| crystal | system | functional | remark | result |
|---|---|---|---|---|
| amorphous In-Zn mixed oxide with a molar In-to-Zn ratio of 1:2 | Zn atom (bonded to 5 O; to 4 O without the defect; 2.62 Å from the defect) at interstitial H (charge -1; as a hydroxyl; nearest metals Zn at 2.2 Å, Zn at 2.5 Å, Zn at 2.6 Å, In at 2.8 Å and In at 2.9 Å) | r2SCAN meta-GGA | not checked against measurements; a learned potential made the glass; it may ionize in a larger cell; metals trap two of the electrons, and in HSE06 such forms are almost never as stable as charge +1; without the cell's charged background, about 0.2 eV higher per unit of positive charge; with the core hole its sign may differ | initial-state Zn 1s binding energy relative to the average for zinc in the defect-free film -0.20 eV; Zn 1s BE shift (initial state only, same atom, defective minus pristine) -0.25 eV |
| As<sub>2</sub>Se<sub>3</sub> in non-crystalline form | one N2 molecule, at one cell's bottleneck, centred 2.2 Å from the nearest atom of the undisturbed glass, closest contact N to As 2.96 Å | r²SCAN on r²SCAN+rVV10 geometries | not checked against measurements; a learned potential made the glass; a lower path may be missing | energy barrier for permeation from the gas phase to the highest saddle point on the most favourable path through the glass 1.12 eV; migration energy E<sub>m</sub> (deepest site to the peak of the lowest-barrier path across the glass) 1.04 eV |
| GaAs | complex of a Sn dopant on a Ga site and an As-on-Ga antisite, charge 0, spin 1/2, about Cs symmetry, nucleus: As with 4 Ga at 2.44 to 2.45 Å, 5.57 Å from the atom with the most spin, mean of 2 alike | HSE06 hybrid DFT | the isotropic part lacks core polarization; in a test radical the isotropic part was over 25% off the all-electron value | ⁷⁵As isotropic hyperfine coupling constant a<sub>iso</sub> 52.1 MHz; axial component T of the As-75 hyperfine tensor (A∥ = a<sub>iso</sub> + 2T) 4.13 MHz |
| α-quartz SiO<sub>2</sub> | Bi dopant on a Si site, charge 0, spin 1/2, about C1 symmetry, nucleus: Si with 4 O at 1.59 to 1.63 Å, 1.62 Å from the atom with the most spin | HSE06 hybrid DFT | the isotropic part lacks core polarization | A<sub>iso</sub>(²⁹Si) 8.86 MHz; b(²⁹Si) (A∥ = a + 2b) -1.24 MHz |
| amorphous Ga2O3 | H atom (of a hydroxyl; nearest O at 0.992 and 1.70 Å; its O has Ga at 1.96 Å (which has 5 O), Ga at 2.05 Å (6 O), Ga at 2.14 Å (5 O)) at interstitial H (charge +1; as a hydroxyl; nearest metals Ga at 2.4 Å, Ga at 2.4 Å, Ga at 2.5 Å, Ga at 2.5 Å and Ga at 2.6 Å) | LAK on r²SCAN geometries | such values missed their lab check, which had only other elements; a learned potential made the glass | quadrupolar coupling C_Q(²H) 0.204 MHz; EFG asymmetry parameter η 0.04 |
| amorphous Ga-Zn mixed oxide with a molar Ga-to-Zn ratio of 1:2 | O atom (bonded to 1 Ga and 2 Zn; 3.03 Å from the defect) at interstitial H (charge -1; as H on metal; nearest metals Zn at 1.7 Å, Ga at 1.7 Å, Zn at 2.7 Å, Zn at 3.0 Å and Zn at 3.1 Å) | r2SCAN meta-GGA | not checked against measurements; a learned potential made the glass; usually not the lowest form at this charge; without the cell's charged background, about 0.2 eV higher per unit of positive charge; with the core hole its sign may differ | initial-state O 1s binding energy relative to the average for oxygen in the defect-free film -0.38 eV; O 1s BE shift (initial state only, same atom, defective minus pristine) -0.06 eV |
| o-Hf<sub>0.5</sub>Zr<sub>0.5</sub>O<sub>2</sub>(100) on a-SiO<sub>2</sub> | O atom (bonded to 1 Zr at 2.05 Å, 2 Hf at 2.08 to 2.20 Å and 1 La at 2.73 Å; bonded to the added La; 2.8 Å into the orthorhombic Hf0.5Zr0.5O2 from the interface) at an O vacancy with 2 La in place of Zr and Hf beside it (charge 0; 0.8 Å into the orthorhombic Hf0.5Zr0.5O2 from the interface) in a stack | r²SCAN ΔSCF on HSE06 geometries | atoms' shifts narrowly missed their lab check; one small model of the interface; the alloy is an ordered stand-in | O 1s binding-energy shift relative to the defect-free orthorhombic Hf<sub>0.5</sub>Zr<sub>0.5</sub>O<sub>2</sub> mean line -0.22 eV |
| gaseous GaMe2(NC4H8) | name: dimethyl(pyrrolidino)gallium | CCSD(T)//ωB97X-D3(BJ) | - | vertical IP 7.91 eV |